First-principles data

DD-RSH-CAM run on rutile MgF₂, Ba_Mg finished: distance from the Ba atom to its nearest neighbour, F (charge +1) = 2.39 Å, displacement of the Ba atom from the lattice site (charge +1) = 0.35 Å, distance from the Ba atom to its nearest neighbour, F (charge 0) = 2.38 Å, displacement of the Ba atom from the lattice site (charge 0) = 0.17 Å